crystal  symmetry  functional  resistivity times mean free path along worst axis [×10⁻¹⁶ Ω m²]
La4IrPTe2  P2/m  r²SCAN+rVV10  49.7